Task: estimate the transition-state theory with Eckart tunneling on PW6B95-D3(BJ)//ωB97X-D3(BJ) result for the homogeneous gas reaction in which SiCl(CH3)3 and GeH4 swap ligands to yield SiHCl(CH3)2 and GeH3CH3 (remark: not checked against measurements).
Answer: log10 of the rate constant in cm³ molecule⁻¹ s⁻¹ (100 °C, high-pressure limit) -56.6, log10 of the rate constant in cm³ molecule⁻¹ s⁻¹ (200 °C, high-pressure limit) -47.6, log10 of the rate constant in cm³ molecule⁻¹ s⁻¹ (300 °C, high-pressure limit) -41.7 and log10 of the rate constant in cm³ molecule⁻¹ s⁻¹ (400 °C, high-pressure limit) -37.5

Q: What does transition-state theory with Eckart tunneling on PBE0-D3(BJ)//ωB97X-D3(BJ) give for the gas-phase reaction WO2Cl2 + PH3 → WO2(PH2)Cl + HCl (remark: the same calculation in ωB97M-V missed its lab check on rates)?
A: The log10 of the rate constant in cm³ molecule⁻¹ s⁻¹ (100 °C, high-pressure limit) is -27.6, the log10 of the rate constant in cm³ molecule⁻¹ s⁻¹ (200 °C, high-pressure limit) is -24.6, the log10 of the rate constant in cm³ molecule⁻¹ s⁻¹ (300 °C, high-pressure limit) is -22.5 and the log10 of the rate constant in cm³ molecule⁻¹ s⁻¹ (400 °C, high-pressure limit) is -21.1.

Task: estimate the transition-state theory with Eckart tunneling on CCSD(T)//ωB97X-D3(BJ) result for the gas-phase reaction GeH4 + CH3CH2OH → GeH3OCH2CH3 + H2 (remark: the same calculation in ωB97M-V missed its lab check on rates; its basis overbinds saddles with such heavy atoms, so the barrier is probably too low).
Answer: log10 of the rate constant in cm³ molecule⁻¹ s⁻¹ (100 °C, high-pressure limit) -38.2, log10 of the rate constant in cm³ molecule⁻¹ s⁻¹ (200 °C, high-pressure limit) -33.0, log10 of the rate constant in cm³ molecule⁻¹ s⁻¹ (300 °C, high-pressure limit) -29.5 and log10 of the rate constant in cm³ molecule⁻¹ s⁻¹ (400 °C, high-pressure limit) -27.0

Task: estimate the transition-state theory with Eckart tunneling on r2SCAN-D4//ωB97X-D3(BJ) (ωB97X-V for some structures) result for the homogeneous gas reaction in which MoHCl4 and SiH4 swap ligands to yield MoH2Cl3 and SiH3Cl (remark: not checked against measurements).
Answer: log10 of the rate constant in cm³ molecule⁻¹ s⁻¹ (100 °C, high-pressure limit) -20.6, log10 of the rate constant in cm³ molecule⁻¹ s⁻¹ (200 °C, high-pressure limit) -19.2, log10 of the rate constant in cm³ molecule⁻¹ s⁻¹ (300 °C, high-pressure limit) -18.2 and log10 of the rate constant in cm³ molecule⁻¹ s⁻¹ (400 °C, high-pressure limit) -17.4

Q: What does transition-state theory with Eckart tunneling on r2SCAN-D4//ωB97X-D3(BJ) give for the homogeneous gas reaction in which RuOF4 and SiH(CH3)3 swap ligands to yield RuH(O)F3 and SiF(CH3)3 (remark: not checked against measurements; a lower saddle may exist)?
A: The log10 of the rate constant in cm³ molecule⁻¹ s⁻¹ (100 °C, high-pressure limit) is -16.6, the log10 of the rate constant in cm³ molecule⁻¹ s⁻¹ (200 °C, high-pressure limit) is -16.2, the log10 of the rate constant in cm³ molecule⁻¹ s⁻¹ (300 °C, high-pressure limit) is -15.9 and the log10 of the rate constant in cm³ molecule⁻¹ s⁻¹ (400 °C, high-pressure limit) is -15.7.

Q: What does transition-state theory with Eckart tunneling on r2SCAN-D4//ωB97X-D3(BJ) give for the gas-phase protolysis Pt(CH3)2CpCl + HCl → Pt(CH3)CpCl2 + CH4 (remark: the same calculation in ωB97M-V missed its lab check on rates)?
A: The log10 of the rate constant in cm³ molecule⁻¹ s⁻¹ (100 °C, high-pressure limit) is -30.3, the log10 of the rate constant in cm³ molecule⁻¹ s⁻¹ (200 °C, high-pressure limit) is -26.7, the log10 of the rate constant in cm³ molecule⁻¹ s⁻¹ (300 °C, high-pressure limit) is -24.3 and the log10 of the rate constant in cm³ molecule⁻¹ s⁻¹ (400 °C, high-pressure limit) is -22.6.

Task: estimate the transition-state theory with Eckart tunneling on PW6B95-D3(BJ)//ωB97X-D3(BJ) result for the gas-phase oxidative addition Rh(EtCp)(CO) + CH3OH → RhH(CH3O)(EtCp)(CO) (remark: the same calculation in ωB97M-V missed its lab check on rates; may be far slower at low pressure).
Answer: log10 of the rate constant in cm³ molecule⁻¹ s⁻¹ (100 °C, high-pressure limit) -16.9, log10 of the rate constant in cm³ molecule⁻¹ s⁻¹ (200 °C, high-pressure limit) -16.6, log10 of the rate constant in cm³ molecule⁻¹ s⁻¹ (300 °C, high-pressure limit) -16.4 and log10 of the rate constant in cm³ molecule⁻¹ s⁻¹ (400 °C, high-pressure limit) -16.2

Q: What does transition-state theory with Eckart tunneling on PBE0-D3(BJ)//ωB97X-D3(BJ) give for the gas-phase reaction BBrF2 + HF → BF3 + HBr (remark: the same calculation in ωB97M-V missed its lab check on rates)?
A: The log10 of the rate constant in cm³ molecule⁻¹ s⁻¹ (100 °C, high-pressure limit) is -17.7, the log10 of the rate constant in cm³ molecule⁻¹ s⁻¹ (200 °C, high-pressure limit) is -16.8, the log10 of the rate constant in cm³ molecule⁻¹ s⁻¹ (300 °C, high-pressure limit) is -16.1 and the log10 of the rate constant in cm³ molecule⁻¹ s⁻¹ (400 °C, high-pressure limit) is -15.6.

Task: estimate the transition-state theory with Eckart tunneling on PW6B95-D3(BJ)//ωB97X-D3(BJ) result for the gas-phase oxidative addition RhH(PF3)3 + SiH4 → RhH2(SiH3)(PF3)3 (remark: the same calculation in ωB97M-V missed its lab check on rates; a far lower saddle may exist; overstated, as the saddle lies below the reactants; may be far slower at low pressure).
Answer: log10 of the rate constant in cm³ molecule⁻¹ s⁻¹ (100 °C, high-pressure limit) -9.9, log10 of the rate constant in cm³ molecule⁻¹ s⁻¹ (200 °C, high-pressure limit) -10.6, log10 of the rate constant in cm³ molecule⁻¹ s⁻¹ (300 °C, high-pressure limit) -11.1 and log10 of the rate constant in cm³ molecule⁻¹ s⁻¹ (400 °C, high-pressure limit) -11.5

Q: What does transition-state theory with Eckart tunneling on PW6B95-D3(BJ)//ωB97X-D3(BJ) give for the gas-phase abstraction Ir(acac)(CO)2 + O → Ir(CH3C(O)CHC(CH2)O)(CO)2 + OH (acac: acetylacetonate) (remark: not checked against measurements)?
A: The log10 of the rate constant in cm³ molecule⁻¹ s⁻¹ (100 °C, high-pressure limit) is -13.2, the log10 of the rate constant in cm³ molecule⁻¹ s⁻¹ (200 °C, high-pressure limit) is -13.0, the log10 of the rate constant in cm³ molecule⁻¹ s⁻¹ (300 °C, high-pressure limit) is -12.8 and the log10 of the rate constant in cm³ molecule⁻¹ s⁻¹ (400 °C, high-pressure limit) is -12.7.

Q: What does transition-state theory with Eckart tunneling on ωB97M-V//ωB97X-D3(BJ) give for the gas-phase reaction WCl6 + PH3 → W(PH2)Cl5 + HCl (remark: this method missed its lab check on rates)?
A: The log10 of the rate constant in cm³ molecule⁻¹ s⁻¹ (100 °C, high-pressure limit) is -29.7, the log10 of the rate constant in cm³ molecule⁻¹ s⁻¹ (200 °C, high-pressure limit) is -26.2, the log10 of the rate constant in cm³ molecule⁻¹ s⁻¹ (300 °C, high-pressure limit) is -23.8 and the log10 of the rate constant in cm³ molecule⁻¹ s⁻¹ (400 °C, high-pressure limit) is -22.1.

Q: What does transition-state theory with Eckart tunneling on PBE0-D3(BJ)//ωB97X-D3(BJ) give for the gas-phase addition W((CH3)3CN)2(N(CH3)2)2 + HCl → W((CH3)3CNH)((CH3)3CN)(N(CH3)2)2Cl (remark: not checked against measurements; overstated, as the saddle lies below the reactants; may be far slower at low pressure)?
A: The log10 of the rate constant in cm³ molecule⁻¹ s⁻¹ (100 °C, high-pressure limit) is -9.4, the log10 of the rate constant in cm³ molecule⁻¹ s⁻¹ (200 °C, high-pressure limit) is -9.7, the log10 of the rate constant in cm³ molecule⁻¹ s⁻¹ (300 °C, high-pressure limit) is -10.2 and the log10 of the rate constant in cm³ molecule⁻¹ s⁻¹ (400 °C, high-pressure limit) is -10.6.